Simulation summary

ordered MgLaAgSi₁.₅Ge₀.₅ [C2] by HISS+SOC → calculated Eg 0.00 eV
YPt2Li [I4/mmm], on the lattice of YPt2Cu by M06-SX → calculated Eg 0.00 eV
2H delafossite AlCuO₂ by PBE0 → calculated Eg 4.28 eV
Ca₂GeTe₃ [P-3m1] by GGA-PBEsol → calculated Eg 1.53 eV
ordered PbSbO₂Br₀.₅Cl₀.₅ [Amm2], uniaxial strain ε = -0.8% along [001] by HSE → calculated Eg 2.80 eV
Ga3AlPAs3 [R3m], -2.4% biaxial strain in the (11-20) plane by DD-r²SCANH → calculated Eg 1.78 eV
Ru₂ScSrGe₂ [P4mm] by PBEsol+DMFT → calculated Eg 0.00 eV
Ga₆AuCa [P4/mmm] by GGA-PBEsol → calculated Eg 0.00 eV
CdAgLaAs₂ [P3m1] by HSEsol → calculated Eg 0.98 eV
GaCuPt₂ [P4/mmm] by r²SCAN+rVV10 → calculated Eg 0.00 eV
Sr2BiSb2 [Immm] by PBEsol+SOC → calculated Eg 0.00 eV
ordered Hg₀.₂₅Zn₀.₇₅S₀.₇₅Te₀.₂₅ [P3m1] by QSGW → calculated Eg 1.29 eV
FeC₄O₄ [Ibam] by HSE → calculated Eg 3.20 eV
MgVO3 [Cmcm] by PBEsol+U → calculated Eg 2.62 eV
zinc blende CdSe [F-43m], +2.4% (110) biaxial strain, out-of-plane dimension fixed by HSEsol → calculated Eg 1.16 eV [expt.: unstrained CdSe (zincblende, F-43m): band gap = 1.7 eV (300 K)]
HgNa₂Rb₂As₂ [R-3m], in the K₂Na₂HgAs₂ lattice by LAK → calculated Eg 1.24 eV
CIN [R3m], 1 GPa by HSE06+D3 → calculated Eg 5.57 eV
RaLi₄Sb₂ [R-3m], +1% biaxial strain parallel to (0001) by HSE → calculated Eg 1.08 eV
SeO₃ [R-3c] by HSEsol → calculated Eg 2.16 eV
Cu₂Hf [P6/mmm], +2.25% biaxial strain parallel to (0001) by HSEsol → calculated Eg 0.00 eV
NiSiO₃ [R-3] by HSE → calculated Eg 5.07 eV
BaTa2O6 [P-31m], +0.8% biaxial strain in the (0001) plane by DD-r²SCANH → calculated Eg 6.84 eV [expt.: unstrained BaTa2O6 (orthorhombic): band gap = 4.1 eV]
HfAgPtZn [I-4m2], on the lattice of HfRhPtZn by r²SCAN+SOC → calculated Eg 0.00 eV
InRhCuHf [F-43m] by DFT-LDA → calculated Eg 0.00 eV
CuBaGe [P-6m2] by HISS → calculated Eg 0.00 eV
ordered Sn₀.₈Ge₀.₂S₀.₈Se₁.₂ [P3m1] by r²SCAN0 → calculated Eg 1.55 eV
Au₂RbPSe₄ [I222], 1.5 GPa by r²SCAN → calculated Eg 1.07 eV
Al5PAsSb3 [R3m] by HSE → calculated Eg 1.01 eV
NiPt₂Co [P2/m], -1.2% biaxial strain parallel to (001) by HSE12 → calculated Eg 0.00 eV
Co₃Ni [Pm-3m], in the MoCo₃ lattice by WC → calculated Eg 0.00 eV
ordered MgS₀.₅Te₀.₅ [I-42d], 2 GPa by vdW-DF3-opt2 → calculated Eg 2.58 eV
SnHf₃O₈ [P-43m] by HSE → calculated Eg 5.83 eV